First-principles data

Task: estimate the ωB97M-V/SMD//B3LYP-D4 result for the intermediate in the aqueous cleavage of the Ge-Ge bond of Ge(GeH3)(OH)2-GeH3 (a cluster model of germanium) by HF2⁻ (2 further explicit waters, etchant at 1 mol/L, direct path with no adduct; at this point: with the bond broken and a new group on the center).
Answer: central Ge atomic charge (IAO) 1.40 e, intrinsic atomic orbital (IAO) charge of the departing germanium -0.38 e and new-bond Ge–F Wiberg index 0.60

Q: What does ωB97M-V/SMD//B3LYP-D4 give for the second intermediate in the aqueous cleavage of the Ge-Si bond of Ge(OH)2-Si on an edge of a ten-atom cage cut from silicon and capped with H, as on a (100) face, with Si elsewhere (a cluster model of SiGe) by OH⁻ (3 further explicit waters, etchant at 1 mol/L, associative path; at this point: with the bond broken and a new group on the center)?
A: The central Ge atomic charge (IAO) is 1.36 e and the intrinsic atomic orbital (IAO) charge of the departing silicon is -0.42 e.

Q: What does ωB97M-V/SMD//B3LYP-D4 give for the third intermediate in the aqueous cleavage of the Ge-Ge bond of Ge(OH)2F-GeH3 (a cluster model of germanium) by F⁻ (3 further explicit waters, etchant at 1 mol/L, associative path; at this point: with the bond broken and a new group on the center)?
A: The central Ge atomic charge (IAO) is 1.83 e and the intrinsic atomic orbital (IAO) charge of the departing germanium is -0.34 e.

Q: What does ωB97M-V/SMD//B3LYP-D4 give for the fourth transition state in the aqueous oxidation of the Ge-Si bond of Ge(SiH3)(OH)2-SiH3 (a cluster model of SiGe) by H2O2 (no further explicit waters, etchant at 1 mol/L, multistep oxidation; at this point: Ge-O forms, O-O breaks and H transfer)?
A: The central Ge atomic charge (IAO) is 0.46 e, the intrinsic atomic orbital (IAO) charge of the departing silicon is 1.03 e and the Ge-O Wiberg bond order (forming bond) is 0.39.